Simulation summary

Calculations on the gas-phase oxygen transfer Pt(CH3)2(cod) + N2O → PtO(CH3)2(cod) + N2 (cod: 1,5-cyclooctadiene) with ωB97X-D3(BJ) (remark: a species has a lower, rearranged form) yield a distance between the newly bonded Pt and O atoms in the first product of 1.81 Å, a MBO of the newly formed Pt–O bond in product 1 of 1.46 and a Hirshfeld stockholder charge on the first product's platinum atom of 0.56 e. With ωB97X-D3(BJ), we obtain for the reactant complex of the gas-phase protolysis Pt(acac)2 + HCOOH → Pt(HCOO)(acac) + Hacac (singlet; Hacac: acetylacetone (enol), acac: acetylacetonate) a r_Pt–O (bond cleaved in the reaction) of 1.99 Å, a Mayer bond index of the Pt-O bond that the reaction cleaves of 1.15, a r_H–O (bond cleaved in the reaction) of 0.99 Å, a Mayer bond index of the H-O bond that the reaction cleaves of 0.91, a Pt-O bond distance (bond that forms during the reaction) of 4.02 Å and a MBO(Pt–O) for the bond formed during the reaction of 0.00. Calculations on gaseous PtOBr⁻ (triplet, anion of: bromooxoplatinum) with ωB97X-D3(BJ) yield a Pt–O interatomic distance of 1.777 Å, a Pt–Br interatomic distance of 2.416 Å and a Br–Pt–O valence angle of 180 degrees. Calculations on gaseous Pt(dmap)2 (dmap: 1-dimethylamino-2-propoxo) with PBE0-D3(BJ) yield a Pt-O bond length (central atom to ligand) of 2.001 Å, a Pt-N bond length (central atom to ligand) of 2.047 Å, an intrinsic atomic orbital partial charge on the central platinum of 0.67 e and a central-atom Pt charge from Bader charge analysis of 0.77 e. Calculations on the reactant complex of the gas-phase ligand exchange Pt(acac)2 + AlCl3 → Pt(acac)Cl + Al(acac)Cl2 (singlet; acac: acetylacetonate) with ωB97X-D3(BJ) yield a r_Pt–O (bond cleaved in the reaction) of 2.01 Å, a Mayer bond index of the Pt-O bond that the reaction cleaves of 0.94, a r_Al–Cl (bond cleaved in the reaction) of 2.11 Å, a Mayer bond index of the Al-Cl bond that the reaction cleaves of 1.11, a Pt-Cl bond distance (bond that forms during the reaction) of 3.41 Å and a MBO(Pt–Cl) for the bond formed during the reaction of 0.05. Calculations on the product complex of the gas-phase ligand exchange Pt(acac)2 + AlH(CH3)2 → PtH(acac) + Al(acac)(CH3)2 (singlet; acac: acetylacetonate) with ωB97X-D3(BJ) yield a r_Pt–O (bond cleaved in the reaction) of 3.30 Å, a Mayer bond index of the Pt-O bond that the reaction cleaves of 0.05, a r_Al–H (bond cleaved in the reaction) of 3.19 Å, a Mayer bond index of the Al-H bond that the reaction cleaves of 0.00, a Pt-H bond distance (bond that forms during the reaction) of 1.55 Å and a MBO(Pt–H) for the bond formed during the reaction of 0.98. Calculations on the product complex of the gas-phase ligand exchange Pt(acac)2 + BH3 → PtH(acac) + BH2OC(CH3)(CHC(CH3)(O)) (singlet; acac: acetylacetonate) with ωB97X-D3(BJ) yield a r_Pt–O (bond cleaved in the reaction) of 2.93 Å, a Mayer bond index of the Pt-O bond that the reaction cleaves of 0.00, a r_B–H (bond cleaved in the reaction) of 3.00 Å, a Mayer bond index of the B-H bond that the reaction cleaves of 0.00, a Pt-H bond distance (bond that forms during the reaction) of 1.54 Å and a MBO(Pt–H) for the bond formed during the reaction of 1.00. With ωB97X-D3(BJ), we obtain for the gas-phase protolysis Pt(acac)2 + HI → Pt(acac)I + Hacac (Hacac: acetylacetone (enol), acac: acetylacetonate) an internuclear separation of the reacting Pt–O bond in the first reactant of 1.99 Å, a MBO(Pt–O) for the reacting bond in the first reactant of 1.21, a Pt partial charge in the first reactant (Hirshfeld scheme) of 0.34 e, a bond distance d(H–I) (reactant 2, reacting bond) of 1.61 Å and a H-I Mayer BO (reacting bond, reactant 2) of 0.99. Calculations on the gas-phase protolysis Pt(acac)2 + HCOOH → Pt(HCOO)(acac) + Hacac (Hacac: acetylacetone (enol), acac: acetylacetonate) with ωB97X-D3(BJ) yield a distance between the newly bonded Pt and O atoms in the first product of 2.07 Å, a MBO of the newly formed Pt–O bond in product 1 of 1.05, a Hirshfeld stockholder charge on the first product's platinum atom of 0.36 e, a new H–O bond length in the second product of 1.01 Å and a MBO(H–O) for the new bond in the second product of 0.86. With ωB97X-D3(BJ), we obtain for the product complex of the gas-phase ligand exchange Pt(acac)2 + SiH2Cl2 → Pt(acac)Cl + SiH2ClOC(CH3)(CHC(CH3)(O)) (singlet; acac: acetylacetonate) a r_Pt–O (bond cleaved in the reaction) of 3.30 Å, a Mayer bond index of the Pt-O bond that the reaction cleaves of 0.00, a r_Si–Cl (bond cleaved in the reaction) of 3.37 Å, a Mayer bond index of the Si-Cl bond that the reaction cleaves of 0.07, a Pt-Cl bond distance (bond that forms during the reaction) of 2.29 Å and a MBO(Pt–Cl) for the bond formed during the reaction of 0.76. With ωB97X-D3(BJ), we obtain for the gas-phase protolysis Pt(acac)2 + HCl → Pt(acac)Cl + Hacac (Hacac: acetylacetone (enol), acac: acetylacetonate) an internuclear separation of the reacting Pt–O bond in the first reactant of 1.99 Å, a MBO(Pt–O) for the reacting bond in the first reactant of 1.21, a Pt partial charge in the first reactant (Hirshfeld scheme) of 0.34 e, a bond distance d(H–Cl) (reactant 2, reacting bond) of 1.28 Å and a H-Cl Mayer BO (reacting bond, reactant 2) of 0.99. Calculations on gaseous PtOBr⁺ (triplet, cation of: bromooxoplatinum) with ωB97X-D3(BJ) yield a Pt–O interatomic distance of 1.700 Å, a Pt–Br interatomic distance of 2.271 Å and a Br–Pt–O valence angle of 115 degrees.